Simulation summary

* Hf₂Cu₂GeSiAs₂ (No. 115): r2SCAN elastic shear modulus 77.9 GPa, tensile modulus 196 GPa, Poisson's ratio ν 0.25, volumetric mass density 9.47 g cm⁻³, bulk modulus (K) 132 GPa, universal anisotropic index 0.20
* WNi (No. 11): r2SCAN ρ × λ (worst axis) 13.5 ×10⁻¹⁶ Ω m²